transition-state theory on r²SCAN+rVV10 gives the reaction Si2H6(g) → SiH3* + SiH3* (dissociative adsorption; SiH3 goes to the Si atom and SiH3 to the Sn atom) at the two atoms of one dimer (bare Si and bare Sn) on otherwise hydrogen-terminated Si(001) 2x1 surface (2.36 nm² simulation cell) (remark: this method missed its lab check on barriers; one fragment hasn't reached its own site) a log10 of the reaction rate per free site in s⁻¹ from the gas at 1 Torr and 400 °C of 1.6, a log10 of the reaction rate per free site in s⁻¹ from the gas at 1 Torr and 600 °C of 1.7, a log10 of the reaction rate per free site in s⁻¹ from the gas at 1 Torr and 800 °C of 1.7, a log10 of the reaction rate per free site in s⁻¹ from the gas at 1 Torr and 1000 °C of 1.8, a log10 of the rate constant in s⁻¹ from the adsorbed state at 400 °C of 8.7 and a log10 of the rate constant in s⁻¹ from the adsorbed state at 600 °C of 9.5. transition-state theory on rev-vdW-DF2//r²SCAN+rVV10 gives the etch step (*Si)2(*SiH)SiH + HCl(g) → (*Si)2(*SiH)SiCl + H2(g) (HCl replacing H) on Si(100)-(2×1), with one H on each dimer atom (1.18 nm² cell) (remark: r2SCAN+rVV10 missed its lab check on barriers) a log10 of the reaction rate per free site (s⁻¹) from the gas at 1 Torr and 25 °C of -13.5, a log10 of the reaction rate per free site (s⁻¹) from the gas at 1 Torr and 250 °C of -6.2, a log10 of the reaction rate per free site (s⁻¹) from the gas at 1 Torr and 600 °C of -2.3, a log10 of the rate constant (s⁻¹) from the adsorbed state at 25 °C of -6.9 and a log10 of the rate constant (s⁻¹) from the adsorbed state at 250 °C of 1.3. transition-state theory on HSE06-D3(BJ)//r²SCAN+rVV10 predicts that the etch step (*O)3Si(CH3) + HF(g) → (*O)3SiF + CH4(g) (HF replacing CH3) on α-cristobalite SiO2(101) with 4.9 single silanols per nm² (1.63 nm² cell) (remark: r2SCAN+rVV10 missed its lab check on barriers) has a log10 of the reaction rate per free site in s⁻¹ from the gas phase at 1 Torr and 25 °C of -25.1, a log10 of the reaction rate per free site in s⁻¹ from the gas phase at 1 Torr and 250 °C of -13.3, a log10 of the reaction rate per free site in s⁻¹ from the gas phase at 1 Torr and 600 °C of -7.0, a log10 of the rate constant in s⁻¹ for reaction from the adsorbed state at 25 °C of -23.8, a log10 of the rate constant in s⁻¹ for reaction from the adsorbed state at 250 °C of -8.2 and a log10 of the rate constant in s⁻¹ for reaction from the adsorbed state at 600 °C of 0.1. transition-state theory on rev-vdW-DF2//r²SCAN+rVV10 predicts that the reaction SiH2Cl2(g) + Cl* → H* + SiHCl3(g) (exchange with a surface group; the two bonds swap partners) at a surface Ge atom on chlorine-terminated Ge(110) surface (1.36 nm² simulation cell) (remark: not checked against measurements; includes the strain of a crowded layer) has a log10 of the reaction rate per free site in s⁻¹ from the gas at 1 Torr and 300 °C of -13.7, a log10 of the reaction rate per free site in s⁻¹ from the gas at 1 Torr and 400 °C of -11.5, a log10 of the reaction rate per free site in s⁻¹ from the gas at 1 Torr and 500 °C of -9.9, a log10 of the rate constant in s⁻¹ from the adsorbed state at 300 °C of -6.2, a log10 of the rate constant in s⁻¹ from the adsorbed state at 400 °C of -3.6 and a log10 of the rate constant in s⁻¹ from the adsorbed state at 500 °C of -1.7. transition-state theory on rev-vdW-DF2//r²SCAN+rVV10 gives the reaction SiH2Cl2(g) → SiH2Cl* + Cl* (dissociative adsorption) at the two atoms of one dimer (bare Si and bare Si) on otherwise H-covered Si(001)-2×1, with one Ge atom in the nearest like top site that isn't bonded to the site (2.36 nm² cell) (remark: r2SCAN+rVV10 missed its lab check on barriers) a log10 of the reaction rate per free site in s⁻¹ from the gas at 1 Torr and 400 °C of 3.0, a log10 of the reaction rate per free site in s⁻¹ from the gas at 1 Torr and 600 °C of 2.6, a log10 of the reaction rate per free site in s⁻¹ from the gas at 1 Torr and 800 °C of 2.5, a log10 of the reaction rate per free site in s⁻¹ from the gas at 1 Torr and 1000 °C of 2.4, a log10 of the rate constant in s⁻¹ from the adsorbed state at 400 °C of 11.3 and a log10 of the rate constant in s⁻¹ from the adsorbed state at 600 °C of 11.5. transition-state theory on HSE06-D3(BJ)//r²SCAN+rVV10 gives the reaction AsH3(g) → AsH2* + H* (dissociative adsorption) at the two atoms of one dimer (bare As and bare As) on clean InAs(001) β2(2×4) (topmost dimer, cell area 2.96 nm²) (remark: r2SCAN+rVV10 missed its lab check on barriers; the saddle may be that of another motion) a log10 of the reaction rate per free site in s⁻¹ from the gas at 1 Torr and 400 °C of -1.0, a log10 of the reaction rate per free site in s⁻¹ from the gas at 1 Torr and 550 °C of -0.2, a log10 of the reaction rate per free site in s⁻¹ from the gas at 1 Torr and 700 °C of 0.4, a log10 k (s⁻¹) for barrier crossing starting from an intermediate, 400 °C of 1.4, a log10 k (s⁻¹) for barrier crossing starting from an intermediate, 550 °C of 3.5 and a log10 k (s⁻¹) for barrier crossing starting from an intermediate, 700 °C of 4.9. transition-state theory on HSE06-D3(BJ)//r²SCAN+rVV10 gives the reaction Si-H* + Si2Cl6 → Si-Si(SiCl3)Cl2* + HCl (ligand exchange on a hydrogen-ended surface; SiCl3 = trichlorosilyl) on 4H-SiC(0001), with one H on each top Si atom (computational cell spanning 0.98 nm^2) (remark: not checked against measurements; on the hexagonally stacked one of this polytype's two terraces) a log10 of the reaction rate per free site (s⁻¹) from the gas phase at 1 Torr and 100 °C of -37.5, a log10 of the reaction rate per free site (s⁻¹) from the gas phase at 1 Torr and 200 °C of -29.4, a log10 of the reaction rate per free site (s⁻¹) from the gas phase at 1 Torr and 300 °C of -24.1, a log10 of the reaction rate per free site (s⁻¹) from the gas phase at 1 Torr and 400 °C of -20.3, a log10 of the rate constant (s⁻¹) for reaction from the adsorbed state at 100 °C of -32.5 and a log10 of the rate constant (s⁻¹) for reaction from the adsorbed state at 200 °C of -22.9. transition-state theory on HSE06-D3(BJ)//r²SCAN+rVV10 predicts that the etch step (*N)3Si(NH2) + HF(g) → (*N)2SiF(NH2) + *NH (HF breaking the Si-N back bond) on NH₂/NH-terminated a-Si₃N₄ (4.3 NH₂ nm⁻², 4.3 NH nm⁻²) (Si center with Si-N distances of 1.73, 1.73, 1.79 and 1.79 Å before reaction, 1.79 Å bond cleaved, 1.16 nm² simulation cell) (remark: r2SCAN+rVV10 missed its lab check on barriers; its edge-sharing tetrahedra may be unusually reactive; one patch of a glass that a learned potential made; one site of one small amorphous model; the surface is metastable, as it has a lower form) has a log10 of the reaction rate per free site in s⁻¹ from the gas phase at 1 Torr and 250 °C of 0.7, a log10 of the reaction rate per free site in s⁻¹ from the gas phase at 1 Torr and 600 °C of 1.2, a log10 of the rate constant in s⁻¹ for reaction from the adsorbed state at 25 °C of -2.2, a log10 of the rate constant in s⁻¹ for reaction from the adsorbed state at 250 °C of 3.7 and a log10 of the rate constant in s⁻¹ for reaction from the adsorbed state at 600 °C of 6.8.